DFT results

Within r2SCAN+rVV10, SiHCl3 adsorbed on bare Co(0001) (coverage 1.19 per nm², intact) (remark: at best metastable, as a reacted form is lower in r2SCAN+rVV10) is found to have a distortion energy of the surface on adsorption of 0.01 eV, an adsorbate preparation energy of 0.00 eV, an adsorbate-surface interaction energy E_int at the adsorbed geometry of -0.53 eV, a dispersion component of the adsorption energy from the nonlocal correlation functional of -0.40 eV, an adsorption ΔZPE of 0.00 eV and a highest harmonic vibrational frequency of the adsorbate of 2295 cm-1.
Within r2SCAN+rVV10, octafluorocyclobutane adsorbed on Ru(0001), with a full layer of H in fcc hollows (molecular adsorption, coverage 0.99 nm⁻²) is found to have a distortion energy of the surface on adsorption of 0.00 eV, an adsorbate preparation energy of 0.01 eV, an adsorbate-surface interaction energy E_int at the adsorbed geometry of -0.41 eV and a dispersion component of the adsorption energy from the nonlocal correlation functional of -0.34 eV.
acetylacetone (enol) adsorbed on Si(100)-(2×1), with one Cl on each dimer atom (molecular adsorption, coverage 0.85 nm⁻²) was studied in r2SCAN+rVV10, where its distortion energy of the surface on adsorption equals 0.00 eV, its adsorbate preparation energy equals 0.01 eV, its adsorbate-surface interaction energy E_int at the adsorbed geometry equals -0.39 eV and its dispersion component of the adsorption energy from the nonlocal correlation functional equals -0.25 eV.
BMe3 adsorbed on α-cristobalite SiO2(101) with 4.9 single silanols per nm² (molecular adsorption, coverage 0.61 nm⁻²) was studied in r2SCAN+rVV10, where its distortion energy of the surface on adsorption equals 0.05 eV, its adsorbate preparation energy equals 0.05 eV, its adsorbate-surface interaction energy E_int at the adsorbed geometry equals -0.52 eV and its dispersion component of the adsorption energy from the nonlocal correlation functional equals -0.24 eV.
Within r2SCAN+rVV10, SiMe3(NMe2) adsorbed on chlorinated rutile TiO2(110), with 2.6 terminal Cl and 2.6 bridging Cl per nm² (molecular adsorption, coverage 0.87 nm⁻²) (remark: the gap nearly closes, so it's sensitive to the cell and method) is found to have a distortion energy of the surface on adsorption of 0.11 eV, an adsorbate preparation energy of 0.07 eV, an adsorbate-surface interaction energy E_int at the adsorbed geometry of -1.04 eV and a dispersion component of the adsorption energy from the nonlocal correlation functional of -0.51 eV.
EtSH adsorbed on fluorinated monoclinic HfO2(-111), with 18.3 F per nm² (coverage 0.76 per nm², intact) was studied in r2SCAN+rVV10 (remark: the surface is metastable, as it has a lower form; a bond of the surface opens), where its distortion energy of the surface on adsorption equals 0.49 eV, its adsorbate preparation energy equals 0.02 eV, its adsorbate-surface interaction energy E_int at the adsorbed geometry equals -1.46 eV and its dispersion component of the adsorption energy from the nonlocal correlation functional equals -0.32 eV.
TiCl4 adsorbed on a bare IrO2(110) slab (molecular adsorption, coverage 0.83 nm⁻²) was studied in r2SCAN+rVV10 (remark: partly dissociated, with a bond stretched by over 18%; the thin slab distorts; at best metastable, as a reacted form is lower in r2SCAN+rVV10), where its distortion energy of the surface on adsorption equals 1.22 eV, its adsorbate preparation energy equals 2.68 eV, its adsorbate-surface interaction energy E_int at the adsorbed geometry equals -6.09 eV, its dispersion component of the adsorption energy from the nonlocal correlation functional equals -0.64 eV, its adsorption ΔZPE equals 0.02 eV and its highest harmonic vibrational frequency of the adsorbate equals 500 cm-1.
SiH3(OH) bound to hydroxylated α-Al2O3(0001), areal density of bridging OH 15.3/nm² (molecular adsorption, coverage 0.73 nm⁻²) was studied in r2SCAN+rVV10, where its distortion energy of the surface on adsorption equals 0.08 eV, its adsorbate preparation energy equals 0.10 eV, its adsorbate-surface interaction energy E_int at the adsorbed geometry equals -1.02 eV, its dispersion component of the adsorption energy from the nonlocal correlation functional equals -0.19 eV, its adsorption ΔZPE equals 0.05 eV and its highest harmonic vibrational frequency of the adsorbate equals 2764 cm-1.
Within r2SCAN+rVV10, TiCl4 adsorbed on hydroxylated tetragonal SrTiO3(001), SrO-terminated, with 3.3 OH bridging two Sr and 3.3 lattice OH per nm² (molecular adsorption, coverage 0.83 nm⁻²) (remark: the real surface's reconstruction is left out; the surface is metastable, as it has a lower form; a bond of the surface opens) is found to have a distortion energy of the surface on adsorption of 3.50 eV, an adsorbate preparation energy of 3.13 eV, an adsorbate-surface interaction energy E_int at the adsorbed geometry of -10.34 eV, a dispersion component of the adsorption energy from the nonlocal correlation functional of -0.53 eV, an adsorption ΔZPE of 0.03 eV and a highest harmonic vibrational frequency of the adsorbate of 637 cm-1.
Within r2SCAN+rVV10, Pt(MeCp)Me3 adsorbed on Mo(110), with half a layer of O in threefold hollows (2×1) (molecular adsorption, coverage 0.89 nm⁻²) is found to have a distortion energy of the surface on adsorption of 0.04 eV, an adsorbate preparation energy of 0.05 eV, an adsorbate-surface interaction energy E_int at the adsorbed geometry of -1.10 eV and a dispersion component of the adsorption energy from the nonlocal correlation functional of -0.63 eV.
ZrCl4/GaN(0001) with OH and H2O on the top-layer Ga atoms in a 3:1 ratio (molecular adsorption, coverage 0.95 nm⁻²) was studied in r2SCAN+rVV10 (remark: partly dissociated, with a bond stretched by over 18%; the slab has an unscreened polarization field; the surface is metastable, as it has a lower form; at best metastable, as a reacted form is lower in r2SCAN+rVV10), where its distortion energy of the surface on adsorption equals 2.83 eV, its adsorbate preparation energy equals 3.51 eV, its adsorbate-surface interaction energy E_int at the adsorbed geometry equals -8.27 eV, its dispersion component of the adsorption energy from the nonlocal correlation functional equals -0.56 eV, its adsorption ΔZPE equals 0.03 eV and its highest harmonic vibrational frequency of the adsorbate equals 375 cm-1.
Within r2SCAN+rVV10, SiH4 on fluorinated monoclinic ZrO2(-111) with 18.0 F/nm² (molecular adsorption, coverage 0.75 nm⁻²) (remark: the surface is metastable, as it has a lower form) is found to have a distortion energy of the surface on adsorption of 0.08 eV, an adsorbate preparation energy of 0.02 eV, an adsorbate-surface interaction energy E_int at the adsorbed geometry of -0.41 eV, a dispersion component of the adsorption energy from the nonlocal correlation functional of -0.19 eV, an adsorption ΔZPE of 0.06 eV and a highest harmonic vibrational frequency of the adsorbate of 2274 cm-1.
Within r2SCAN+rVV10, Pt(MeCp)Me3 adsorbed on bare Si0.5Ge0.5(100), with buckled dimers (p(2×2)) (molecular adsorption, coverage 0.82 nm⁻²) (remark: partly dissociated, with a bond stretched by over 18%; one random arrangement of the alloy; at best metastable, as a reacted form is lower in r2SCAN+rVV10) is found to have a distortion energy of the surface on adsorption of 0.63 eV, an adsorbate preparation energy of 3.09 eV, an adsorbate-surface interaction energy E_int at the adsorbed geometry of -5.66 eV and a dispersion component of the adsorption energy from the nonlocal correlation functional of -0.59 eV.
AlEt3 adsorbed on bare cubic TaN(100), distorted (molecular adsorption, coverage 0.65 nm⁻²) was studied in r2SCAN+rVV10 (remark: the thin slab distorts; the surface is metastable, as it has a lower form), where its distortion energy of the surface on adsorption equals 0.31 eV, its adsorbate preparation energy equals 1.08 eV, its adsorbate-surface interaction energy E_int at the adsorbed geometry equals -4.04 eV and its dispersion component of the adsorption energy from the nonlocal correlation functional equals -0.77 eV.
Within r2SCAN+rVV10, SiHCl3 adsorbed on TiN(111), with a full layer of O in the places of the next N, and H on one O in three (coverage 1.08 per nm², intact) (remark: an idealized termination) is found to have a distortion energy of the surface on adsorption of 0.00 eV, an adsorbate preparation energy of 0.00 eV, an adsorbate-surface interaction energy E_int at the adsorbed geometry of -0.51 eV, a dispersion component of the adsorption energy from the nonlocal correlation functional of -0.34 eV, an adsorption ΔZPE of 0.01 eV and a highest harmonic vibrational frequency of the adsorbate of 2295 cm-1.
Within r2SCAN+rVV10, hexafluoroacetylacetone (enol) adsorbed on β-Si3N4(0001) with 6.0 NH2 and 6.0 NH per nm² (molecular adsorption, coverage 0.67 nm⁻²) (remark: at best metastable, as a reacted form is lower in r2SCAN+rVV10) is found to have a distortion energy of the surface on adsorption of 0.86 eV, an adsorbate preparation energy of 1.62 eV, an adsorbate-surface interaction energy E_int at the adsorbed geometry of -3.11 eV and a dispersion component of the adsorption energy from the nonlocal correlation functional of -0.52 eV.